DFT results

* iron cobalt nitride (FeCo$_{3}$N$_{4}$) [#215]: PET-OMat-S (machine-learned potential) (remark: doubtful: the cell and its end members may not have kept one structure) energy of mixing from CoN and FeN in the F-43m structure -11.37 meV/atom